Compound & Space group & Functional & Average of the 4 shortest interatomic distances from the I site [Å] \\
\hline
Bi4PO4I & C2/m & DFT (PBE) & 3.442 \\
Cu2NI & C2 & DFT (PBEsol) & 3.053 \\